First-principles data

When aqueous [Hf(HO2)2(OH)2(H2O)2] (pentagonal bipyramidal, singlet, ligand bound by 2 O and 1 OH, protonated at O and coordinated O; ligand, in any protonation state: peroxide) is calculated with B3LYP-D4/C-PCM with 12 explicit outer waters, the mean length of the bonds between Hf and ligand O is 2.090 Å, the mean bond length from Hf to the ligand's OH is 2.296 Å, the ⟨r(Hf–OOH)⟩ is 2.066 Å, the average Hf–OH₂ bond length is 2.296 Å, the count of donated hydrogen bonds to outer-sphere water is 7 and the number of H-bonds accepted from outer-shell waters is 5. We ran B3LYP-D4/C-PCM with 12 explicit outer waters on the water-solvated [Hf(NO₂)(OH)₃(H₂O)₃] complex (capped octahedral, singlet, ligand bound by 1 O; ligand, in any protonation state: nitrite) and found that its mean length of the bonds between Hf and ligand O is 2.366 Å, its ⟨r(Hf–OOH)⟩ is 2.060 Å, its average Hf–OH₂ bond length is 2.293 Å, its count of donated hydrogen bonds to outer-sphere water is 7 and its number of H-bonds accepted from outer-shell waters is 7.